First-principles data

rev-vdW-DF2 gives AlH2(N(CH3)3) adsorbed on Al/Sc-terminated Al3Sc(111) a nearest-neighbour distance from adsorbate Al to surface Al of 2.70 Å, a shortest adsorbate-to-substrate Al–Sc bond distance of 2.82 Å, a shortest adsorbate-to-substrate H–Sc bond distance of 2.07 Å, a d(Al–N) in the adsorbate of 2.10 Å, a d(C–N) in the adsorbate of 1.48 Å and a longest Al-H bond length in the adsorbate of 1.68 Å.
rev-vdW-DF2 gives Al(CH$_{3}$)$_{2}$Cl adsorbed on the Al-terminated θ-CuAl$_{2}$(001) surface a nearest-neighbour distance from adsorbate Al to surface Al of 2.82 Å, a shortest adsorbate-to-substrate Cl–Al bond distance of 2.39 Å, a d(Al–C) in the adsorbate of 1.98 Å and a d(Al–Cl) in the adsorbate of 2.33 Å.